Relaxed structures from a DFT study of Ni on Ti's site at the top of the slip by 1/2[1-10] on (110) in TiN (Fm-3m)

They can include metastable forms and reference structures, such as a clean host or a free molecule. Learned potentials proposed many of the starting structures, and made any amorphous part.

A guest at one site (N60NiTi59, net moment 1.8 μB), relaxed in r2SCAN with the slip held:
120
Lattice="5.9855 -4.2324 0 5.9855 4.2324 0 0 -2.1162 22.8036" pbc="T T T"
Ti 4.489 -2.118 0.795
Ti 7.482 -2.118 0.795
N 1.497 0 0.796
N 4.49 0 0.797
N 7.481 0 0.797
N 10.474 0 0.796
Ti 4.488 2.118 0.795
Ti 7.483 2.118 0.795
Ti 5.985 -4.233 2.303
N 2.992 -2.116 2.294
N 5.985 -2.116 2.294
N 8.979 -2.116 2.294
Ti 2.993 0 2.302
Ti 5.985 0.001 2.302
Ti 8.978 0 2.302
N 5.985 2.116 2.294
Ti 4.488 -2.116 3.78
Ti 7.483 -2.116 3.78
N 1.495 0 3.789
N 4.49 0 3.789
N 7.481 0 3.789
N 10.476 0 3.789
Ti 4.488 2.116 3.781
Ti 7.483 2.116 3.781
Ti 5.985 -4.234 5.282
N 2.992 -2.116 5.289
N 5.985 -2.116 5.287
N 8.979 -2.116 5.289
Ti 2.992 0 5.274
Ti 5.985 0.001 5.28
Ti 8.979 0 5.274
N 5.985 2.116 5.287
Ti 4.489 -2.116 6.793
Ti 7.482 -2.116 6.793
N 1.497 -0.001 6.778
N 4.489 0.001 6.778
N 7.482 0.001 6.778
N 10.474 -0.001 6.778
Ti 4.492 2.116 6.794
Ti 7.479 2.116 6.794
Ti 5.985 -4.234 8.296
N 2.994 -2.116 8.306
N 5.985 -2.116 8.288
N 8.977 -2.116 8.306
Ti 2.992 0 8.286
Ti 5.985 0.002 8.297
Ti 8.979 0 8.286
N 5.985 2.116 8.306
Ti 4.502 -2.116 9.697
Ti 7.469 -2.116 9.697
N 1.499 0 9.718
N 4.487 0 9.718
N 7.484 0 9.718
N 10.472 0 9.718
Ti 4.489 2.116 9.705
Ti 7.482 2.116 9.705
Ti 4.49 -4.227 11.713
Ti 7.481 -4.227 11.713
N 1.48 -2.116 11.706
N 4.463 -2.116 11.674
N 7.508 -2.116 11.674
N 10.491 -2.116 11.706
Ti 4.489 -0.006 11.713
Ti 7.482 -0.006 11.713
N 5.985 -4.225 13.1
Ti 3.026 -2.117 13.106
Ni 5.985 -2.115 13.072
Ti 8.945 -2.117 13.106
N 2.993 0 13.104
N 5.985 -0.007 13.101
N 8.978 0 13.104
Ti 5.985 2.116 13.125
Ti 4.487 -4.233 14.614
Ti 7.484 -4.233 14.614
N 1.498 -2.116 14.621
N 4.476 -2.116 14.648
N 7.495 -2.116 14.648
N 10.473 -2.116 14.621
Ti 4.487 0.001 14.615
Ti 7.484 0.001 14.615
N 5.985 -4.233 16.117
Ti 2.954 -2.116 16.144
Ti 5.985 -2.116 16.104
Ti 9.017 -2.116 16.144
N 2.993 0 16.121
N 5.985 0.001 16.117
N 8.978 0 16.121
Ti 5.985 2.117 16.128
Ti 4.487 -4.218 17.62
Ti 7.484 -4.218 17.62
N 1.493 -2.116 17.623
N 4.492 -2.116 17.609
N 7.479 -2.116 17.609
N 10.478 -2.116 17.623
Ti 4.488 -0.015 17.62
Ti 7.483 -0.015 17.62
N 5.985 -4.23 19.11
Ti 2.995 -2.116 19.107
Ti 5.985 -2.116 19.112
Ti 8.976 -2.116 19.107
N 2.993 0 19.111
N 5.985 -0.002 19.111
N 8.978 0 19.111
Ti 5.985 2.116 19.086
Ti 4.489 -4.234 20.612
Ti 7.482 -4.234 20.612
N 1.495 -2.116 20.61
N 4.488 -2.116 20.609
N 7.483 -2.116 20.609
N 10.476 -2.116 20.61
Ti 4.489 0.002 20.611
Ti 7.482 0.002 20.611
N 5.985 -4.232 22.105
Ti 2.996 -2.116 22.107
Ti 5.985 -2.116 22.101
Ti 8.975 -2.116 22.107
N 2.993 0 22.104
N 5.985 0 22.105
N 8.978 0 22.104
Ti 5.985 2.116 22.106

A guest at one site (N60NiTi59, net moment 2 μB), relaxed in r2SCAN with the slip held:
120
Lattice="5.9855 -4.2324 0 5.9855 4.2324 0 0 -2.1162 22.8036" pbc="T T T"
Ti 4.459 -2.116 0.818
Ti 7.482 -2.116 0.784
N 1.496 0.001 0.792
N 4.489 0 0.792
N 7.482 -0.001 0.792
N 10.475 0 0.792
Ti 4.519 2.116 0.818
Ti 7.482 2.116 0.779
Ti 5.981 -4.224 2.294
N 2.986 -2.116 2.297
N 5.987 -2.116 2.287
N 8.977 -2.116 2.287
Ti 2.998 0.008 2.294
Ti 5.981 -0.008 2.294
Ti 8.982 -0.008 2.294
N 5.992 2.116 2.297
Ti 4.494 -2.116 3.78
Ti 7.482 -2.117 3.778
N 1.496 0.002 3.785
N 4.489 0 3.786
N 7.482 -0.002 3.785
N 10.475 0 3.786
Ti 4.484 2.116 3.78
Ti 7.482 2.117 3.769
Ti 5.984 -4.233 5.278
N 2.991 -2.116 5.285
N 5.986 -2.116 5.285
N 8.978 -2.116 5.285
Ti 2.994 -0.001 5.278
Ti 5.984 0.001 5.278
Ti 8.979 0.001 5.278
N 5.987 2.116 5.285
Ti 4.489 -2.116 6.791
Ti 7.482 -2.116 6.788
N 1.496 -0.001 6.775
N 4.489 0 6.776
N 7.482 0 6.775
N 10.475 0 6.776
Ti 4.489 2.116 6.791
Ti 7.482 2.116 6.792
Ti 5.986 -4.233 8.287
N 2.993 -2.116 8.299
N 5.986 -2.116 8.299
N 8.978 -2.116 8.299
Ti 2.993 -0.001 8.287
Ti 5.985 0.001 8.287
Ti 8.979 0.001 8.287
N 5.985 2.116 8.299
Ti 4.488 -2.116 9.698
Ti 7.482 -2.116 9.698
N 1.496 0 9.714
N 4.489 0 9.714
N 7.482 -0.001 9.715
N 10.475 0 9.714
Ti 4.49 2.117 9.698
Ti 7.482 2.116 9.699
Ti 4.488 -4.233 11.71
Ti 7.482 -4.233 11.712
N 1.496 -2.117 11.694
N 4.489 -2.116 11.693
N 7.482 -2.115 11.694
N 10.475 -2.116 11.693
Ti 4.49 0 11.71
Ti 7.482 -0.001 11.709
N 5.986 -4.232 13.106
Ti 2.993 -2.116 13.118
Ti 5.985 -2.116 13.117
Ti 8.979 -2.116 13.117
N 2.992 0 13.106
N 5.986 0 13.108
N 8.978 0 13.108
Ti 5.985 2.116 13.118
Ti 4.492 -4.233 14.614
Ti 7.482 -4.232 14.614
N 1.496 -2.114 14.632
N 4.489 -2.116 14.631
N 7.482 -2.118 14.632
N 10.474 -2.116 14.631
Ti 4.486 0 14.614
Ti 7.482 0 14.629
N 5.986 -4.233 16.127
Ti 2.995 -2.107 16.135
Ti 5.982 -2.125 16.135
Ti 8.982 -2.125 16.135
N 2.992 0 16.127
N 5.991 0 16.115
N 8.973 0 16.115
Ti 5.983 2.125 16.135
Ti 4.453 -4.232 17.605
Ti 7.482 -4.232 17.638
N 1.496 -2.117 17.623
N 4.489 -2.116 17.621
N 7.482 -2.115 17.623
N 10.475 -2.116 17.621
Ti 4.526 0 17.605
Ti 7.482 0 17.645
N 5.974 -4.232 19.102
Ti 2.994 -2.111 19.11
Ti 5.984 -2.121 19.11
Ti 8.979 -2.121 19.11
N 3.004 0 19.102
N 5.983 0 19.119
N 8.981 0 19.119
Ti 5.985 2.121 19.11
Ti 4.487 -4.232 20.612
Ni 7.482 -4.232 20.608
N 1.496 -2.117 20.61
N 4.489 -2.116 20.61
N 7.482 -2.115 20.61
N 10.475 -2.116 20.61
Ti 4.491 0 20.612
Ti 7.482 0 20.603
N 5.974 -4.232 22.112
Ti 2.993 -2.115 22.099
Ti 5.985 -2.118 22.099
Ti 8.979 -2.118 22.099
N 3.005 0 22.112
N 5.986 0 22.097
N 8.977 0 22.097
Ti 5.985 2.117 22.099

A guest at one site (N60NiTi59, net moment 2 μB), relaxed in r2SCAN with the slip held:
120
Lattice="5.9855 -4.2324 0 5.9855 4.2324 0 0 -2.1162 22.8036" pbc="T T T"
Ti 4.488 -2.113 0.791
Ti 7.483 -2.113 0.791
N 1.496 0 0.789
N 4.477 0 0.804
N 7.494 0 0.804
N 10.475 0 0.789
Ti 4.489 2.113 0.792
Ti 7.482 2.113 0.792
Ti 5.985 -4.232 2.285
N 2.993 -2.116 2.29
N 5.985 -2.116 2.289
N 8.978 -2.116 2.29
Ti 2.962 0 2.321
Ti 5.985 0 2.292
Ti 9.009 0 2.321
N 5.985 2.116 2.289
Ti 4.486 -2.108 3.774
Ti 7.485 -2.108 3.774
N 1.49 0 3.793
N 4.489 0 3.779
N 7.482 0 3.779
N 10.481 0 3.793
Ti 4.486 2.108 3.773
Ti 7.485 2.108 3.773
Ti 5.985 -4.232 5.263
N 2.993 -2.116 5.284
N 5.985 -2.114 5.283
N 8.978 -2.116 5.284
Ti 3.003 0 5.276
Ti 5.985 -0.001 5.277
Ti 8.968 0 5.276
N 5.985 2.114 5.283
Ti 4.489 -2.12 6.793
Ti 7.482 -2.12 6.793
N 1.495 0 6.775
N 4.489 0 6.776
N 7.482 0 6.776
N 10.476 0 6.775
Ti 4.489 2.12 6.792
Ti 7.482 2.12 6.792
Ti 5.985 -4.232 8.291
N 2.993 -2.116 8.299
N 5.985 -2.117 8.298
N 8.978 -2.116 8.299
Ti 2.995 0 8.288
Ti 5.985 0 8.282
Ti 8.976 0 8.288
N 5.985 2.117 8.298
Ti 4.49 -2.116 9.697
Ti 7.481 -2.116 9.697
N 1.497 0 9.713
N 4.491 0 9.713
N 7.48 0 9.713
N 10.474 0 9.713
Ti 4.489 2.117 9.697
Ti 7.482 2.117 9.697
Ti 4.489 -4.233 11.709
Ti 7.482 -4.233 11.709
N 1.497 -2.116 11.693
N 4.491 -2.116 11.693
N 7.48 -2.116 11.693
N 10.474 -2.116 11.693
Ti 4.49 0 11.709
Ti 7.481 0 11.709
N 5.985 -4.233 13.108
Ti 2.995 -2.116 13.117
Ti 5.985 -2.117 13.124
Ti 8.976 -2.116 13.117
N 2.993 0 13.107
N 5.985 0.001 13.108
N 8.978 0 13.107
Ti 5.985 2.116 13.115
Ti 4.489 -4.236 14.614
Ti 7.482 -4.236 14.614
N 1.495 -2.116 14.631
N 4.489 -2.116 14.63
N 7.482 -2.116 14.63
N 10.476 -2.116 14.631
Ti 4.489 0.004 14.613
Ti 7.482 0.004 14.613
N 5.985 -4.23 16.123
Ti 3.003 -2.116 16.13
Ti 5.985 -2.115 16.129
Ti 8.968 -2.116 16.13
N 2.993 0 16.122
N 5.985 -0.002 16.123
N 8.978 0 16.122
Ti 5.985 2.116 16.143
Ti 4.486 -4.225 17.633
Ti 7.485 -4.225 17.633
N 1.49 -2.116 17.613
N 4.489 -2.116 17.626
N 7.482 -2.116 17.626
N 10.481 -2.116 17.613
Ti 4.486 -0.008 17.632
Ti 7.485 -0.008 17.632
N 5.985 -4.233 19.117
Ti 2.962 -2.116 19.085
Ti 5.985 -2.116 19.113
Ti 9.009 -2.116 19.085
N 2.993 0 19.116
N 5.985 0 19.117
N 8.978 0 19.116
Ti 5.985 2.116 19.121
Ti 4.489 -4.229 20.614
Ti 7.482 -4.229 20.614
N 1.496 -2.116 20.617
N 4.477 -2.116 20.601
N 7.494 -2.116 20.601
N 10.475 -2.116 20.617
Ti 4.488 -0.003 20.615
Ti 7.483 -0.003 20.615
N 5.985 -4.235 22.104
Ti 2.997 -2.116 22.105
Ni 5.985 -2.116 22.105
Ti 8.974 -2.116 22.105
N 2.993 0 22.105
N 5.985 0.003 22.105
N 8.978 0 22.105
Ti 5.985 2.116 22.105

A guest at one site (N60NiTi59, net moment 1.1 μB), relaxed in r2SCAN with the slip held:
120
Lattice="5.9855 -4.2324 0 5.9855 4.2324 0 0 -2.1162 22.8036" pbc="T T T"
Ti 4.489 -2.116 0.803
Ti 7.482 -2.116 0.797
N 1.496 0 0.799
N 4.489 0 0.798
N 7.482 0 0.799
N 10.475 0 0.798
Ti 4.489 2.116 0.803
Ti 7.482 2.116 0.801
Ti 5.985 -4.232 2.305
N 2.993 -2.116 2.298
N 5.986 -2.116 2.298
N 8.978 -2.116 2.298
Ti 2.993 0 2.305
Ti 5.985 0 2.306
Ti 8.978 0 2.305
N 5.985 2.116 2.298
Ti 4.487 -2.116 3.785
Ti 7.482 -2.117 3.782
N 1.496 0 3.794
N 4.49 0 3.793
N 7.482 0 3.794
N 10.474 0 3.793
Ti 4.491 2.116 3.785
Ti 7.482 2.118 3.783
Ti 5.984 -4.232 5.282
N 2.992 -2.117 5.293
N 5.987 -2.116 5.292
N 8.977 -2.116 5.292
Ti 2.994 0 5.282
Ti 5.983 0 5.286
Ti 8.98 0 5.286
N 5.986 2.116 5.293
Ti 4.489 -2.116 6.799
Ti 7.482 -2.114 6.805
N 1.496 0 6.776
N 4.494 0 6.784
N 7.482 0 6.785
N 10.469 0 6.783
Ti 4.49 2.116 6.799
Ti 7.482 2.114 6.803
Ti 5.98 -4.232 8.291
N 2.989 -2.114 8.312
N 5.99 -2.118 8.312
N 8.974 -2.118 8.312
Ti 2.999 0 8.291
Ti 5.993 0.001 8.302
Ti 8.971 0 8.302
N 5.99 2.118 8.312
Ti 7.482 -2.164 9.724
Ti 4.489 -2.116 9.704
N 1.496 0 9.676
N 4.478 0 9.721
N 7.482 0.001 9.73
N 10.485 0 9.721
Ti 4.489 2.116 9.704
Ti 7.482 2.164 9.724
Ti 4.541 -4.232 11.732
Ni 7.478 -4.234 11.655
N 4.49 -2.115 11.692
N 7.482 -2.077 11.705
N 10.475 -2.116 11.692
Ti 4.439 0 11.733
Ti 7.482 -0.001 11.689
N 7.482 2.077 11.705
N 5.969 -4.232 13.124
Ti 2.988 -2.106 13.107
Ti 5.991 -2.127 13.109
Ti 8.973 -2.127 13.108
N 3.01 0 13.123
N 5.979 0 13.086
N 8.985 0 13.086
Ti 5.99 2.127 13.108
Ti 7.482 -4.233 14.565
N 1.496 -2.116 14.622
N 4.489 -2.116 14.619
N 7.482 -2.117 14.621
N 10.475 -2.116 14.619
Ti 7.482 0.001 14.588
Ti 4.457 -4.233 14.665
Ti 4.522 0 14.665
N 5.992 -4.233 16.111
Ti 3.002 -2.108 16.115
Ti 5.979 -2.124 16.114
Ti 8.985 -2.124 16.114
N 2.987 0 16.111
N 5.999 0 16.127
N 8.965 0 16.126
Ti 5.977 2.124 16.116
Ti 4.491 -4.232 17.628
Ti 7.482 -4.233 17.618
N 1.496 -2.114 17.615
N 4.489 -2.116 17.617
N 7.482 -2.118 17.615
N 10.475 -2.116 17.617
Ti 4.486 0 17.628
Ti 7.482 0 17.605
N 5.988 -4.232 19.112
Ti 2.995 -2.117 19.11
Ti 5.982 -2.115 19.109
Ti 8.981 -2.115 19.109
N 2.99 0 19.112
N 5.989 0 19.111
N 8.975 0 19.111
Ti 5.983 2.115 19.11
Ti 4.491 -4.232 20.609
Ti 7.482 -4.231 20.608
N 1.496 -2.116 20.609
N 4.49 -2.116 20.61
N 7.482 -2.116 20.609
N 10.474 -2.116 20.61
Ti 4.488 0 20.609
Ti 7.482 -0.001 20.61
N 5.985 -4.232 22.106
Ti 2.991 -2.118 22.104
Ti 5.986 -2.114 22.105
Ti 8.977 -2.115 22.105
N 2.993 0 22.106
N 5.985 0 22.106
N 8.979 0 22.106
Ti 5.986 2.115 22.104

A guest at one site (N60NiTi59, net moment 1.8 μB), relaxed in r2SCAN with the slip held:
120
Lattice="5.9855 -4.2324 0 5.9855 4.2324 0 0 -2.1162 22.8036" pbc="T T T"
Ti 4.491 -2.116 0.801
Ti 7.482 -2.116 0.798
N 1.496 0 0.8
N 4.489 0 0.8
N 7.482 0 0.8
N 10.475 0 0.8
Ti 4.487 2.116 0.801
Ti 7.482 2.116 0.804
Ti 5.986 -4.233 2.305
N 2.993 -2.116 2.298
N 5.987 -2.116 2.298
N 8.977 -2.116 2.298
Ti 2.992 -0.001 2.305
Ti 5.985 0 2.305
Ti 8.978 0 2.305
N 5.985 2.116 2.298
Ti 4.487 -2.116 3.784
Ti 7.482 -2.116 3.784
N 1.496 0 3.793
N 4.489 0 3.793
N 7.482 0 3.793
N 10.475 0 3.793
Ti 4.491 2.116 3.784
Ti 7.482 2.117 3.784
Ti 5.985 -4.233 5.283
N 2.993 -2.116 5.292
N 5.986 -2.116 5.292
N 8.978 -2.116 5.292
Ti 2.993 -0.001 5.283
Ti 5.985 0 5.283
Ti 8.978 0 5.283
N 5.985 2.116 5.292
Ti 4.49 -2.116 6.795
Ti 7.482 -2.115 6.8
N 1.496 0 6.785
N 4.489 0 6.783
N 7.482 0 6.782
N 10.475 0 6.783
Ti 4.489 2.116 6.795
Ti 7.482 2.115 6.799
Ti 5.988 -4.232 8.297
N 2.99 -2.116 8.305
N 5.988 -2.116 8.306
N 8.976 -2.116 8.306
Ti 2.99 0 8.297
Ti 5.988 0 8.293
Ti 8.976 0 8.293
N 5.988 2.116 8.305
Ti 4.489 -2.116 9.699
Ti 7.482 -2.123 9.712
N 1.496 0 9.74
N 4.488 -0.001 9.715
N 7.482 0 9.721
N 10.476 -0.001 9.715
Ti 4.49 2.116 9.699
Ti 7.482 2.124 9.713
N 1.496 -2.108 11.707
N 4.49 -2.116 11.692
N 7.482 -2.124 11.708
N 10.474 -2.116 11.692
Ti 4.536 0 11.69
Ti 7.482 0 11.717
Ti 10.428 0 11.69
Ti 7.482 -4.232 11.763
N 5.965 -4.232 13.068
Ti 2.995 -2.129 13.127
Ti 5.983 -2.104 13.126
Ti 8.981 -2.104 13.126
N 3.013 0 13.068
N 5.997 0 13.129
N 8.967 0 13.129
Ti 5.983 2.104 13.127
Ti 4.485 -4.232 14.621
N 1.496 -2.113 14.63
N 4.489 -2.116 14.631
N 7.482 -2.118 14.631
N 10.475 -2.116 14.631
Ti 4.494 0 14.621
Ti 7.482 -0.001 14.615
Ni 7.482 -4.231 14.676
N 5.969 -4.233 16.133
Ti 2.993 -2.108 16.122
Ti 5.984 -2.124 16.123
Ti 8.98 -2.124 16.123
N 3.01 0 16.133
N 5.989 0 16.119
N 8.974 0 16.119
Ti 5.985 2.124 16.122
Ti 4.46 -4.233 17.646
Ti 7.482 -4.232 17.614
N 1.496 -2.115 17.616
N 4.489 -2.116 17.617
N 7.482 -2.117 17.616
N 10.475 -2.116 17.617
Ti 4.519 0 17.646
Ti 7.482 0 17.622
N 5.987 -4.232 19.111
Ti 2.996 -2.108 19.103
Ti 5.983 -2.124 19.104
Ti 8.981 -2.124 19.104
N 2.991 0 19.111
N 5.99 0 19.12
N 8.974 0 19.12
Ti 5.982 2.124 19.103
Ti 4.49 -4.232 20.613
Ti 7.482 -4.233 20.616
N 1.496 -2.114 20.611
N 4.489 -2.116 20.612
N 7.482 -2.118 20.611
N 10.475 -2.116 20.612
Ti 4.488 0 20.613
Ti 7.482 0.001 20.6
N 5.985 -4.232 22.107
Ti 2.993 -2.117 22.11
Ti 5.986 -2.116 22.109
Ti 8.978 -2.116 22.109
N 2.993 0 22.107
N 5.987 0 22.108
N 8.976 0 22.108
Ti 5.985 2.116 22.11

A guest at one site (N60NiTi59), relaxed in r2SCAN with the slip held:
120
Lattice="5.9855 -4.2324 0 5.9855 4.2324 0 0 -2.1162 22.8036" pbc="T T T"
Ti 7.481 -2.114 0.75
Ti 4.45 -2.117 0.836
N 1.496 0 0.801
N 4.489 0 0.799
N 7.482 -0.001 0.802
N 10.474 0 0.799
Ti 4.528 2.116 0.836
Ti 7.482 2.116 0.785
Ti 5.983 -4.225 2.308
N 2.98 -2.116 2.311
N 5.985 -2.116 2.297
N 8.978 -2.116 2.297
Ti 2.996 0.007 2.308
Ti 5.982 -0.007 2.307
Ti 8.981 -0.007 2.307
N 5.999 2.116 2.311
Ti 4.485 -2.116 3.796
Ti 7.482 -2.115 3.78
N 1.496 0.002 3.795
N 4.489 0 3.792
N 7.482 -0.003 3.795
N 10.475 0 3.792
Ti 4.493 2.116 3.796
Ti 7.482 2.116 3.768
Ti 5.983 -4.232 5.282
N 2.991 -2.116 5.293
N 5.987 -2.116 5.289
N 8.977 -2.116 5.289
Ti 2.995 0 5.281
Ti 5.983 -0.001 5.281
Ti 8.981 -0.001 5.281
N 5.987 2.116 5.293
Ti 4.491 -2.116 6.798
Ti 7.482 -2.115 6.795
N 1.496 0 6.781
N 4.49 0 6.781
N 7.482 0 6.781
N 10.474 0 6.781
Ti 4.487 2.116 6.798
Ti 7.482 2.116 6.795
Ti 5.986 -4.233 8.291
N 2.993 -2.116 8.301
N 5.986 -2.116 8.303
N 8.978 -2.116 8.303
Ti 2.993 -0.001 8.291
Ti 5.985 0.001 8.292
Ti 8.979 0.001 8.292
N 5.986 2.116 8.302
Ti 4.488 -2.116 9.7
Ti 7.482 -2.117 9.7
N 1.497 0 9.714
N 4.488 0 9.715
N 7.482 -0.001 9.716
N 10.476 0 9.715
Ti 4.49 2.116 9.7
Ti 7.482 2.117 9.701
Ti 4.491 -4.232 11.709
Ti 7.482 -4.234 11.712
N 1.496 -2.118 11.694
N 4.488 -2.116 11.692
N 7.482 -2.114 11.695
N 10.475 -2.116 11.692
Ti 4.488 0 11.709
Ti 7.482 0 11.711
N 5.986 -4.233 13.105
Ti 2.993 -2.115 13.116
Ti 5.983 -2.117 13.112
Ti 8.981 -2.117 13.112
N 2.992 0 13.105
N 5.988 0 13.103
N 8.976 0 13.103
Ti 5.985 2.117 13.116
Ti 4.487 -4.233 14.608
Ti 7.482 -4.229 14.609
N 1.496 -2.115 14.624
N 4.49 -2.116 14.629
N 7.482 -2.117 14.627
N 10.473 -2.116 14.629
Ti 4.491 0 14.608
Ti 7.482 -0.003 14.635
N 5.989 -4.233 16.119
Ti 2.989 -2.109 16.125
Ti 5.981 -2.123 16.131
Ti 8.983 -2.123 16.132
N 2.989 -0.001 16.119
N 5.991 0.001 16.114
N 8.972 0.001 16.114
Ti 5.99 2.123 16.125
Ti 4.456 -4.235 17.59
Ti 7.482 -4.222 17.622
N 1.496 -2.115 17.619
N 4.491 -2.116 17.625
N 7.482 -2.119 17.625
N 10.473 -2.116 17.625
Ti 4.523 -0.004 17.589
Ti 7.482 -0.005 17.631
N 5.89 -4.222 19.062
Ti 2.996 -2.098 19.116
Ti 6.005 -2.147 19.136
Ti 8.959 -2.147 19.136
N 3.089 0.01 19.062
N 5.989 0.002 19.12
N 8.975 0.002 19.12
Ti 5.982 2.134 19.116
Ni 7.482 -4.408 20.088
Ti 4.504 -4.212 20.637
N 1.496 -2.124 20.643
N 4.488 -2.095 20.617
N 10.475 -2.095 20.617
N 7.482 -2.044 20.644
Ti 4.473 0.02 20.637
Ti 7.482 0.03 20.604
Ti 6.006 -2.161 22.091
Ti 8.957 -2.161 22.091
Ti 2.979 -2.076 22.098
N 5.987 0 22.107
N 8.977 0 22.107
Ti 5.999 2.156 22.098
N 5.936 -4.228 22.173
N 3.042 0.005 22.173

A guest at one site (N60NiTi59), relaxed in r2SCAN with the slip held:
120
Lattice="5.9855 -4.2324 0 5.9855 4.2324 0 0 -2.1162 22.8036" pbc="T T T"
Ti 4.502 -2.078 0.789
Ti 7.469 -2.078 0.789
N 1.494 -0.001 0.794
N 10.477 -0.001 0.794
Ti 4.508 2.073 0.781
Ti 7.463 2.073 0.781
N 4.438 0.004 0.86
N 7.533 0.004 0.86
Ti 5.985 -4.232 2.289
N 2.992 -2.117 2.294
N 5.985 -2.116 2.296
N 8.979 -2.117 2.294
Ti 2.957 0 2.335
Ti 5.985 0.001 2.254
Ti 9.014 0 2.335
N 5.985 2.115 2.296
Ti 4.489 -2.112 3.782
Ti 7.482 -2.112 3.782
N 1.484 0 3.802
N 4.489 0 3.785
N 7.482 0 3.785
N 10.487 0 3.802
Ti 4.488 2.112 3.782
Ti 7.483 2.112 3.782
Ti 5.985 -4.233 5.26
N 2.993 -2.116 5.285
N 5.985 -2.113 5.289
N 8.978 -2.116 5.285
Ti 2.994 0 5.285
Ti 5.985 0.001 5.272
Ti 8.977 0 5.285
N 5.985 2.113 5.289
Ti 4.486 -2.117 6.792
Ti 7.484 -2.117 6.792
N 1.495 0 6.779
N 4.49 0 6.776
N 7.481 0 6.776
N 10.476 0 6.779
Ti 4.487 2.117 6.793
Ti 7.484 2.117 6.793
Ti 5.985 -4.233 8.288
N 2.993 -2.116 8.298
N 5.985 -2.117 8.299
N 8.978 -2.116 8.298
Ti 2.996 0 8.293
Ti 5.985 0.001 8.284
Ti 8.975 0 8.293
N 5.985 2.116 8.3
Ti 4.488 -2.116 9.695
Ti 7.482 -2.116 9.695
N 1.495 -0.001 9.711
N 4.491 0 9.712
N 7.48 0 9.712
N 10.476 -0.001 9.711
Ti 4.487 2.117 9.695
Ti 7.484 2.117 9.695
Ti 4.488 -4.232 11.706
Ti 7.483 -4.232 11.706
N 1.496 -2.116 11.69
N 4.491 -2.116 11.688
N 7.48 -2.116 11.688
N 10.474 -2.116 11.69
Ti 4.49 -0.001 11.705
Ti 7.481 -0.001 11.705
N 5.985 -4.233 13.103
Ti 2.998 -2.117 13.115
Ti 5.985 -2.116 13.118
Ti 8.973 -2.117 13.115
N 2.993 0 13.102
N 5.985 0.001 13.104
N 8.978 0 13.102
Ti 5.985 2.115 13.108
Ti 4.487 -4.237 14.607
Ti 7.484 -4.237 14.607
N 1.493 -2.116 14.623
N 4.488 -2.116 14.624
N 7.483 -2.116 14.624
N 10.478 -2.116 14.623
Ti 4.486 0.005 14.606
Ti 7.484 0.005 14.606
N 5.985 -4.231 16.112
Ti 2.996 -2.117 16.119
Ti 5.985 -2.114 16.112
Ti 8.975 -2.117 16.119
N 2.993 0 16.114
N 5.985 -0.002 16.113
N 8.978 0 16.114
Ti 5.985 2.115 16.143
Ti 4.49 -4.227 17.619
Ti 7.481 -4.227 17.619
N 1.49 -2.115 17.607
N 4.493 -2.117 17.615
N 7.478 -2.117 17.615
N 10.481 -2.115 17.607
Ti 4.486 -0.006 17.623
Ti 7.484 -0.006 17.623
N 5.985 -4.232 19.108
Ti 2.962 -2.119 19.067
Ti 5.985 -2.108 19.098
Ti 9.009 -2.119 19.067
N 2.995 0.001 19.115
N 5.985 -0.002 19.115
N 8.976 0.001 19.115
Ti 5.985 2.113 19.103
Ti 4.484 -4.211 20.616
Ti 7.487 -4.211 20.616
N 1.49 -2.113 20.615
N 4.39 -2.106 20.557
N 7.581 -2.106 20.557
N 10.481 -2.113 20.615
Ti 4.507 -0.033 20.632
Ti 7.464 -0.033 20.632
Ni 5.985 -2.296 21.579
N 5.985 -4.243 22.132
Ti 3.014 -2.096 22.127
Ti 8.957 -2.096 22.127
N 2.993 0.021 22.108
N 8.978 0.021 22.108
N 5.985 0.077 22.135
Ti 5.985 2.145 22.098
